| Crystal | System | Functional | Remark | Result |
|---|---|---|---|---|
| Pca2_1 ZrO₂ (101) slab in vacuum (3 cation layers) | polar axis along c, clean surfaces, labeled by the as-cut polarization | r²SCAN+rVV10 | not checked against measurements; the film left that phase as it relaxed, and what it became depends on the search | surface excess energy per unit area relative to the parent crystal, averaged over both sides 1.800 J m-2; energy with respect to the bulk monoclinic (P21/c) phase 1423.6 meV per cation; vacuum level of the positively polarized surface relative to the negatively polarized surface 0.00 eV |
| yttrium and tantalum co-doped Hf₀.₅Zr₀.₅O₂, monoclinic P21/c polymorph, 12.5% and 12.5% of cation sites respectively | unstressed, disorder represented by a single Hf₁₂Zr₁₂Y₄Ta₄O₆₄ quasirandom cell | r²SCAN+rVV10 | - | effective coordination number (ECN) of Y 6.7; average bond length l_av of Y 2.246 Å; effective coordination number (ECN) of Hf 6.7; average bond length l_av of Hf 2.131 Å; effective coordination number (ECN) of Zr 6.7; average bond length l_av of Zr 2.141 Å |